formula, space group, functional, result
trigonal Ca3Pd2Zn2As4, P-3m1, r²SCAN, reflectance at a wavelength of 450 nm 35 %; reflectance at a wavelength of 550 nm 35 %; reflectance at a wavelength of 633 nm 34 %; reflectance at a wavelength of 650 nm 32 %
KIn2AcBr6, R3, r²SCAN+rVV10, ΔHf -1.56 eV/atom
tetragonal LaEu2SnN, P4/mmm, r²SCAN+rVV10, interband ε2 at 3 eV 13; interband ε2 at 5 eV 7.9
monoclinic La4AsN2Te2, C2/m, HSE, calculated smallest direct gap 0.81 eV
tetragonal Ca5In4Al, P4/mmm, r²SCAN, In 5s orbital occupancy per atom 1.6; centroid of the occupied In 5s PDOS (EF = 0) -5.30 eV; In 5p orbital occupancy per atom 2.7; centroid of the occupied In 5p PDOS (EF = 0) -1.59 eV; Al 3p orbital occupancy per atom 2.7; centroid of the occupied Al 3p PDOS (EF = 0) -1.49 eV
orthorhombic VCoB3, Cmcm, r²SCAN, interband ε2 at 3 eV 16; interband ε2 at 5 eV 10
rhombohedral Sr2Zn15Ga2, R-3m, r²SCAN, interband ε2 at 3 eV 13; interband ε2 at 5 eV 3.5
triclinic C26H36N4O8Zn, P-1, r²SCAN + SOC, energy separation of the spin-split valence bands 0.00 meV; valence-band spin-splitting coefficient α 0.00 eV Å; spin-orbit-induced spin splitting in the conduction band 0.00 meV; conduction-band spin-splitting coefficient α 0.00 eV Å
Ca2Zn5Al, Cmcm, r²SCAN, "CIELAB lightness L* 85; CIELAB a* (+ red, − green) -1; yellowness (b*) 8; chroma (C*ab) 9"
NiCd, Fd-3m, r²SCAN, shortest Ni–Ni bond length 2.42 Å; minimum Ni–Cd interatomic distance 2.79 Å
orthorhombic C2H2ClN3, Pca2_1, r²SCAN+rVV10, linear pressure coefficient of Eg -173 meV/GPa; calculated change in band gap per unit volumetric strain 2.41 eV; calculated slope of the minimum direct gap vs. ln(V/V0) 1.01 eV; hydrostatic bulk modulus 14.0 GPa
monoclinic Ba8NiAu2, C2/m, r²SCAN, Ba 5p orbital occupancy per atom 6.0; centroid of the occupied Ba 5p PDOS (EF = 0) -14.56 eV; Ni 3d orbital occupancy per atom 9.2; centroid of the occupied Ni 3d PDOS (EF = 0) -1.56 eV; Au 5d orbital occupancy per atom 9.8; centroid of the occupied Au 5d PDOS (EF = 0) -4.72 eV
rhombohedral Na3LuCl6, R-3, r²SCAN+rVV10, effective mass of holes in the a–b plane 5.2 mₑ; hole effective mass along the c axis 2.8 mₑ
rhombohedral LaAuSbS, R-3m, r²SCAN+rVV10, reflectance at a wavelength of 450 nm 40 %; reflectance at a wavelength of 550 nm 38 %; reflectance at a wavelength of 633 nm 35 %; reflectance at a wavelength of 650 nm 34 %
tetragonal Ca5CuAg4, P4/mmm, r²SCAN, reflectance at a wavelength of 450 nm 47 %; reflectance at a wavelength of 550 nm 67 %; reflectance at a wavelength of 633 nm 69 %; reflectance at a wavelength of 650 nm 67 %
monoclinic Ba6YCu3O11, Cm, HSE, calculated energy band gap 1.44 eV